Calculated properties

Crystal & Space group & Theory & Remark & Energy of mixing from HfRe2 and ZrRe2 in the P63/mmc structure [meV/atom] \\
\hline
HfZrRe4 & P63mc & vdW-DF-C09 & doubtful: it includes the strain energy of another functional's geometry & -0.225 \\